At the PBEsol level, MgLi3 (Pm-3m) shows a ρ_calc of 0.941 g/cm^3, a ⟨dNN⟩ of 3.042 angstrom, a cell parameter a of 4.302 angstrom and an average Li-site bond length (12 nearest neighbors) of 3.042 angstrom.